[transition-state theory on RPBE//r2SCAN+rVV10] α-cristobalite SiO2(101) surface with 4.9 single silanol groups/nm², reaction O-Si(NCO)3* + H2O → O-Si(NCO)2(OH)* + HNCO (co-reactant's ligand exchange; following O-H* + Si(NCO)4 → O-Si(NCO)3* + HNCO; the grafted Si is bonded to one O of the surface), 1.63 nm² cell (remark: r2SCAN+rVV10 missed its lab check on barriers): lg(r/s⁻¹) per vacant site for reaction from the gas phase at 100 °C and 1 Torr = -11.2, lg(r/s⁻¹) per vacant site for reaction from the gas phase at 200 °C and 1 Torr = -8.8, lg(r/s⁻¹) per vacant site for reaction from the gas phase at 300 °C and 1 Torr = -7.2, lg(r/s⁻¹) per vacant site for reaction from the gas phase at 400 °C and 1 Torr = -6.1, log_10 k(100 °C) for barrier crossing by the adsorbed reactant (k in s⁻¹) = -4.7, log_10 k(200 °C) for barrier crossing by the adsorbed reactant (k in s⁻¹) = -1.4
[transition-state theory on RPBE//r2SCAN+rVV10] clean adatom-covered Si(111)-(2×2) surface, reaction GeH3CH3(g) → GeH2CH3* + H* (dissociative adsorption; GeH2CH3 goes to the Si rest atom and H to the Si adatom) at an adatom and the nearest rest atom (bare Si and bare Si), 1.54 nm² cell (remark: r2SCAN+rVV10 missed its lab check on barriers): log rate (base 10, s⁻¹ per free site) with the gas at 1 Torr as the initial state, at 400 °C = -5.0, log rate (base 10, s⁻¹ per free site) with the gas at 1 Torr as the initial state, at 600 °C = -3.4, log rate (base 10, s⁻¹ per free site) with the gas at 1 Torr as the initial state, at 800 °C = -2.2, log rate (base 10, s⁻¹ per free site) with the gas at 1 Torr as the initial state, at 1000 °C = -1.5